Simulation summary

A complex of La incorporated on the Hf sublattice and Y incorporated on the Hf sublattice in ferroelectric orthorhombic HfO$_{2}$ (charge -1, spin 1/2, about C1 symmetry, nucleus: Hf with 7 O at 2.04 to 2.25 Å, 4.07 Å from the atom with the most spin) was studied in hybrid DFT (HSE06) (remark: this charge is never the stable one; the electron may be partly the host's own), where its net spin on the atom (in its Voronoi cell) equals 0.008 electrons, its net p spin on the atom (in its PAW sphere) equals 0.002 electrons and its net d spin on the atom (in its PAW sphere) equals 0.004 electrons.

Sc incorporated on the Si sublattice in β-SiC (3C polytype, charge 0, spin 1/2, about C3v symmetry, nucleus: Si with 4 C at 1.88 Å, 4.53 Å from the atom with the most spin, mean of 3 alike) was studied in hybrid DFT (HSE06), where its net spin on the atom (in its Voronoi cell) equals 0.008 electrons, its net s spin on the atom (in its PAW sphere) equals 0.001 electrons, its net p spin on the atom (in its PAW sphere) equals 0.004 electrons and its net d spin on the atom (in its PAW sphere) equals 0.002 electrons.